DFT results

An antimony-for-tellurium substitution (next to 1 Ga and 2 In) in a sheet of In2Ga4Te3S3 (11.1% Sb) was studied in r²SCAN, where its height between the outermost atoms equals 5.578 Å, its mean distance from the doped site to its 3 nearest neighbours equals 2.814 Å and its change in area per atom equals -1.198 %.

Within r²SCAN, a neutral missing tellurium atom (site 2 of 4) in a sheet of Sb6SeTe8 (30-atom cell) is found to have a height between the outermost atoms of 7.423 Å, a mean outward shift of the defect site's first shell of neighbours of -0.154 Å and a largest shift of a host atom of 0.524 Å.

A neutral missing selenium atom (site 3 of 3) in a sheet of Hf3TiS5Se3 (36-atom cell) was studied in GGA-PBEsol, where its height between the outermost atoms equals 3.288 Å, its mean outward shift of the defect site's first shell of neighbours equals 0.336 Å and its largest shift of a host atom equals 0.341 Å.

Within HSE06+D3, a freestanding sheet of rhombohedral TiSn2S6 (R-3) (2 layers) is found to have a height between the outermost atoms of 8.913 Å and a mean spacing of the layers of 6.057 Å.

Within GGA-PBEsol, neutral cobalt on the selenium site (site 3 of 6) in a sheet of PdCo2Ta4Se12 (38-atom cell) is found to have a height between the outermost atoms of 5.286 Å, a mean outward shift of the defect site's first shell of neighbours of 0.007 Å and a largest shift of a host atom of 0.445 Å.

A (110) slab of Ba2AuP (about 8 Å thick (on the ordered crystal's own axes), with As for the outermost P) was studied in GGA-PBEsol (remark: doubtful), where its height between the outermost atoms equals 5.441 Å.

A freestanding sheet of monoclinic HfTiPt2Se8 (C2) (2 layers) was studied in rVV10, where its height between the outermost atoms equals 9.413 Å and its mean spacing of the layers equals 6.134 Å.

A germanium-for-tin substitution in a sheet of SnPtO4 (25% Ge) was studied in HSE, where its height between the outermost atoms equals 1.948 Å, its mean distance from the doped site to its 6 nearest neighbours equals 1.940 Å and its change in area per atom equals -2.681 %.

Within r²SCAN, a silicon-for-phosphorus substitution in a sheet of MgPSe3 (12.5% Si) is found to have a height between the outermost atoms of 3.494 Å, a mean distance from the doped site to its 4 nearest neighbours of 2.244 Å and a change in area per atom of -0.030 %.

Within r²SCAN, a neutral missing chlorine atom (4-fold site) in a sheet of LiZnCl3 (40-atom cell) is found to have a height between the outermost atoms of 7.546 Å, a mean outward shift of the defect site's first shell of neighbours of 0.031 Å and a largest shift of a host atom of 0.619 Å.

A (001) slab of Ca8Mg2Rh (about 13 Å thick (on the ordered crystal's own axes), with Ba for the outermost Ca) was studied in GGA-PBEsol (remark: doubtful: the pseudopotential, basis or grid may have caused an error), where its height between the outermost atoms equals 12.59 Å and its distance from a replaced site to the nearest atom of the rest of the film equals 2.925 Å.

An antimony-for-tungsten substitution (next to 4 S and 2 Se) in a sheet of WSSe (8.33% Sb) was studied in r²SCAN, where its height between the outermost atoms equals 3.342 Å, its mean distance from the doped site to its 6 nearest neighbours equals 2.677 Å and its change in area per atom equals 4.216 %.

Within r²SCAN, a neutral missing iodine atom in a sheet of CdI2 (36-atom cell) is found to have a height between the outermost atoms of 3.612 Å, a mean outward shift of the defect site's first shell of neighbours of 0.359 Å and a largest shift of a host atom of 0.360 Å.

Within GGA-PBEsol, a (11-20) film of K2CuCoH6 (about 11 Å thick (on the ordered crystal's own axes), with Cl for the outermost H) is found to have a height between the outermost atoms of 11.82 Å and a distance from a replaced site to the nearest atom of the rest of the film of 2.301 Å.

I substituting for S (site 2 of 3) in a sheet of MoVS3Se (16.7% I) was studied in r²SCAN, where its height between the outermost atoms equals 3.491 Å, its mean distance from the doped site to its 3 nearest neighbours equals 2.751 Å and its change in area per atom equals 3.021 %.

A freestanding sheet of triclinic C3NH5Br (P-1) (1 layer) was studied in HSE06+D3, where its height between the outermost atoms equals 4.099 Å, its lattice constant a equals 5.322 Å and its lattice constant b equals 8.852 Å.

Within r²SCAN, a neutral missing yttrium atom in a sheet of Y2GeCl2 (45-atom cell) is found to have a height between the outermost atoms of 6.598 Å, a mean outward shift of the defect site's first shell of neighbours of 0.133 Å and a largest shift of a host atom of 0.459 Å.

A (0001) slab of Fe (about 8 Å thick, with Ag for the outermost Fe) was studied in GGA-PBEsol, where its height between the outermost atoms equals 6.694 Å and its distance from a replaced site to the nearest atom of the rest of the film equals 2.813 Å.

A neutral missing selenium atom (4-fold site) in a sheet of AgBSe2 (32-atom cell) was studied in GGA-PBEsol, where its height between the outermost atoms equals 3.835 Å and its mean outward shift of the defect site's first shell of neighbours equals -0.144 Å.

A neutral Br vacancy in a sheet of LuH2Br (32-atom cell) was studied in r²SCAN, where its height between the outermost atoms equals 6.943 Å, its mean outward shift of the defect site's first shell of neighbours equals -0.028 Å and its largest shift of a host atom equals 0.089 Å.

Within r²SCAN, a neutral missing hafnium atom in a sheet of Ag2HfCl6 (36-atom cell) is found to have a height between the outermost atoms of 3.299 Å, a mean outward shift of the defect site's first shell of neighbours of 0.239 Å and a largest shift of a host atom of 0.412 Å.

Within r²SCAN, an arsenic-for-selenium substitution in a sheet of Sn3S4Se2 (16.7% As) is found to have a height between the outermost atoms of 3.435 Å, a mean distance from the doped site to its 3 nearest neighbours of 2.710 Å and a change in area per atom of -0.655 %.

Within r²SCAN, a neutral missing selenium atom (site 7 of 8) in a sheet of ordered MoSe1.6Te0.4 (30-atom cell) is found to have a height between the outermost atoms of 3.889 Å, a mean outward shift of the defect site's first shell of neighbours of -0.007 Å and a largest shift of a host atom of 0.148 Å.

A neutral missing selenium atom (next to 3 Hf) in a sheet of Hf2TaSe6 (27-atom cell) was studied in r²SCAN, where its height between the outermost atoms equals 3.441 Å, its mean outward shift of the defect site's first shell of neighbours equals 0.394 Å and its largest shift of a host atom equals 0.498 Å.